First-principles data

DFT (PBEsol) predicts that a (100)-oriented slab of Ba₂In₃Bi₂ (thickness t ≈ 12 Å (ordered-cell indices)) has an electron work function of 3.30 eV.
DFT (r2SCAN) gives the (110) surface of Ir3Ga2Al (P4/mmm) (8.5 Å film) an electron work function of 5.10 eV.
rVV10 predicts that a 2D form of rhombohedral TiSe₂ (R3̄m) (1 layer thick) (remark: doubtful) has an electron work function of 5.42 eV.
DFT (r2SCAN) gives the (001) surface of ullmannite NiSbS (slab thickness = 11.7 Å) an electron work function of 4.79 eV.
DFT (PBEsol) gives a vanadium dopant on a Ti site in a sheet of HfTi₂Te₆ (on 1 of 8 sublattice sites) an electron work function of 4.86 eV.
DFT (r2SCAN) gives the (100) surface of Fe3Al2 (Fdd2) (8.6 Å film) an electron work function of 4.66 eV.
DFT (r2SCAN) predicts that the (101̄0) surface of hexagonal CsMo₃Te₃ (P6₃/m) (slab thickness = 8.7 Å) (remark: doubtful) has an electron work function of 2.86 eV.
DFT (r2SCAN) predicts that the (110) surface of tetragonal Ti₅WCo₄ (P4/mmm) (slab thickness = 6.4 Å) has an electron work function of 4.38 eV.
DFT (PBEsol) gives the (010) surface of monoclinic Mn₂TiSe₄ (Cm) (slab thickness = 5.2 Å) an electron work function of 5.24 eV.
r2SCAN+rVV10 gives the (010) surface of orthorhombic PtNiCu₃ (Imm2) (slab thickness = 7.0 Å) an electron work function of 4.92 eV.
hybrid DFT (HSE06) predicts that the (110) surface of tetragonal Pt₂PdCu₃ (P4/mmm) (slab thickness = 5.8 Å) has an electron work function of 5.12 eV.
DFT (r2SCAN) gives the (001) surface of tetragonal ZrTiSi (I4/mmm) (slab thickness = 22.0 Å) an electron work function of 3.25 eV.